DFT results

- HfW4Se10 (space group P-3m1): HSE (remark: doubtful: it includes the strain energy of another functional's geometry) formation energy per atom -0.47 eV/atom
- Tl₂O₂ClBr (space group Pmm2, orthorhombic): rVV10 V/N 22.7 Å³/atom
- Ba₂ZnAsSb (space group P2₁/m, monoclinic): GGA-PBEsol formation energy per atom -0.88 eV/atom
- TiRuAl₂ (space group F-43m, cubic), at a pressure of 4 GPa: PET-OMat-S (machine-learned potential) (remark: without LO-TO splitting) highest-frequency Γ mode without LO–TO splitting 374 1/cm
- SrCaSn₂O₆ (space group Pmc2₁, orthorhombic), with the lattice vectors of SrCaPb₂O₆: GGA-PBEsol static dielectric constant 28.6
- AsTaO4 (space group I41/a): GW (G0W0 from HSE06) calculated smallest valence-to-conduction band gap at the same k-point 3.589 eV
- V3Cu (space group Cmmm), at 10 GPa: DFT-LDA (remark: without LO-TO splitting) highest-frequency Γ mode without LO–TO splitting 306 1/cm
- SrPdCu₄ (space group P-6m2, hexagonal): r²SCAN+SOC electronic density of states near the Fermi level (within about 0.2 eV) 0.281 states/eV per atom